NaNpO4H2 (P2_12_12_1, No. 19)
functional: r2SCAN shifted to the HSE06 gap
refractive index n along [100] at λ = 589 nm: 1.96
refractive index along the b axis at 589 nm: 1.74
refractive index at 589 nm for light polarized along c: 1.76

C12H16ClN (P2_1, No. 4)
functional: r2SCAN+rVV10 shifted to the HSE06 gap
refractive index along the b axis at 589 nm: 1.60
n (λ = 589 nm, E at 48° to a): 1.65
refractive index (589 nm, 31° from c): 1.81

VPb2Br6 (R-3, No. 148)
functional: r2SCAN+U+rVV10 shifted to the HSE06 gap
n⊥c (λ = 589 nm): 2.26
refractive index at 589 nm for light polarized along c: 2.21

MoNbBa2N5 (Cmc2_1, No. 36)
functional: r2SCAN shifted to the HSE06 gap
refractive index n along [100] at λ = 589 nm: 3.01
refractive index along the b axis at 589 nm: 2.83
refractive index at 589 nm for light polarized along c: 2.56

orthorhombic AgCsCl2
functional: r2SCAN+rVV10 shifted to the HSE06 gap
refractive index n along [100] at λ = 589 nm: 1.81
refractive index along the b axis at 589 nm: 1.83
refractive index at 589 nm for light polarized along c: 1.82

Ba3P3O10Br (P2_12_12_1, No. 19)
functional: r2SCAN shifted to the HSE06 gap
refractive index n along [100] at λ = 589 nm: 1.69
refractive index along the b axis at 589 nm: 1.71
refractive index at 589 nm for light polarized along c: 1.69

GaAgSiSe4 (I-4, No. 82)
functional: r2SCAN+rVV10 shifted to the HSE06 gap
n⊥c (λ = 589 nm): 2.83
refractive index at 589 nm for light polarized along c: 2.80

PuCa2SrO6 (R3, No. 146)
functional: r2SCAN shifted to the HSE06 gap
n⊥c (λ = 589 nm): 2.03
refractive index at 589 nm for light polarized along c: 2.02

BiCaRbCl6 (P-31c, No. 163)
functional: r2SCAN shifted to the HSE06 gap+SOC
n⊥c (λ = 589 nm): 1.86
refractive index at 589 nm for light polarized along c: 1.83

RePO5 (C2/c, No. 15)
functional: r2SCAN shifted to the HSE06 gap
refractive index approximately perpendicular to (001) at a wavelength of 589 nm: 2.50
refractive index along the b axis at 589 nm: 3.54
n (λ = 589 nm, E at 6° to a): 4.52

Li4PoO5 (P-1, No. 2)
functional: r2SCAN shifted to the HSE06 gap
n (λ = 589 nm, E at 39° to b): 2.01
refractive index (589 nm, 50° from c): 2.05
n (λ = 589 nm, E at 36° to a): 2.07

HfU2Rb2Se6 (C2/m, No. 12)
functional: r2SCAN+rVV10 shifted to the HSE06 gap
n (λ = 589 nm, E at 26° to b): 1.29
n (λ = 589 nm, E at 25° to a): 1.53
refractive index approximately perpendicular to (001) at a wavelength of 589 nm: 2.31

KPaP2O8 (P-3, No. 147)
functional: r2SCAN shifted to the HSE06 gap
n⊥c (λ = 589 nm): 1.67
refractive index at 589 nm for light polarized along c: 1.70

C9H8Cl2O (P2_1/c, No. 14)
functional: r2SCAN+rVV10 shifted to the HSE06 gap
refractive index (589 nm, 33° from c): 1.64
refractive index along the b axis at 589 nm: 1.82
n (λ = 589 nm, E at 28° to a): 2.01

SnBeAg2Se4 (I-42m, No. 121)
functional: r2SCAN+rVV10 shifted to the HSE06 gap
n⊥c (λ = 589 nm): 2.39
refractive index at 589 nm for light polarized along c: 3.12

C8H2Cu2N12O (C2/c)
functional: r2SCAN+rVV10 shifted to the HSE06 gap
refractive index along the b axis at 589 nm: 1.66
refractive index approximately perpendicular to (001) at a wavelength of 589 nm: 1.81
n (λ = 589 nm, E at 8° to a): 1.91

GdBaLiS3 (Cmcm, No. 63)
functional: r2SCAN shifted to the HSE06 gap
refractive index n along [100] at λ = 589 nm: 2.42
refractive index along the b axis at 589 nm: 2.34
refractive index at 589 nm for light polarized along c: 2.37

DyNa2KCl6 (R3, No. 146)
functional: r2SCAN+rVV10 shifted to the HSE06 gap
n⊥c (λ = 589 nm): 1.65
refractive index at 589 nm for light polarized along c: 1.64

ScAgBaSe3 (Pnma, No. 62)
functional: r2SCAN+rVV10 shifted to the HSE06 gap
refractive index n along [100] at λ = 589 nm: 2.88
refractive index along the b axis at 589 nm: 2.95
refractive index at 589 nm for light polarized along c: 3.07

SnCl2F2 (P-1, No. 2)
functional: r2SCAN+rVV10 shifted to the HSE06 gap
n (λ = 589 nm, E at 33° to a): 1.58
refractive index along c* at a wavelength of 589 nm: 1.67
n (λ = 589 nm, E at 43° to b): 1.78

C10H14N2O5 (P1, No. 1)
functional: r2SCAN+rVV10 shifted to the HSE06 gap
n (λ = 589 nm, E at 46° to b): 1.53
n (λ = 589 nm, E at 41° to a): 1.70
refractive index (589 nm, 31° from c): 1.82

IrScLaO6 (P-31c, No. 163)
functional: r2SCAN shifted to the HSE06 gap
n⊥c (λ = 589 nm): 2.94
refractive index at 589 nm for light polarized along c: 2.77

CuBS2 (P21)
functional: r2SCAN shifted to the HSE06 gap
refractive index along the b axis at 589 nm: 3.13
n (λ = 589 nm, E at 12° to a): 3.25
refractive index (589 nm, 14° from c): 3.73

In3MnO6 (R-3, No. 148)
functional: r2SCAN+U shifted to the HSE06 gap
n⊥c (λ = 589 nm): 1.67
refractive index at 589 nm for light polarized along c: 2.09

SnLu2At2 (R-3m, No. 166)
functional: r2SCAN+rVV10 shifted to the HSE06 gap
n⊥c (λ = 589 nm): 1.81
refractive index at 589 nm for light polarized along c: 3.54

Cu3EuPb2Sr2O8 (P4/mmm, No. 123)
functional: r2SCAN shifted to the HSE06 gap
n⊥c (λ = 589 nm): 3.38
refractive index at 589 nm for light polarized along c: 2.70

ReAg3Cl2F6 (C2/m, No. 12)
functional: r2SCAN shifted to the HSE06 gap
n (λ = 589 nm, E at 18° to a): 1.59
refractive index along the b axis at 589 nm: 2.21
refractive index (589 nm, 19° from c): 2.08

CoGaO3 (R-3)
functional: r2SCAN+U shifted to the HSE06 gap
n⊥c (λ = 589 nm): 2.33
refractive index at 589 nm for light polarized along c: 2.32

CdI2-type TiCl2 (P-3m1, No. 164)
functional: r2SCAN+U+rVV10 shifted to the HSE06 gap
n⊥c (λ = 589 nm): 2.03
refractive index at 589 nm for light polarized along c: 1.84

C16H32Cl2Ga2N2O2 (P-1, No. 2)
functional: r2SCAN+rVV10 shifted to the HSE06 gap
refractive index (589 nm, 40° from c): 1.58
n (λ = 589 nm, E at 44° to a): 1.69
refractive index (589 nm, 51° from c): 1.85

Cr2Sr2O7 (P-1, No. 2)
functional: r2SCAN+U shifted to the HSE06 gap
n (λ = 589 nm, E at 30° to b): 2.13
n (λ = 589 nm, E at 8° to a): 2.18
refractive index (589 nm, 23° from c): 2.29

ULiNa2O4 (I4/mmm, No. 139)
functional: r2SCAN+U shifted to the HSE06 gap
n⊥c (λ = 589 nm): 1.83
refractive index at 589 nm for light polarized along c: 1.94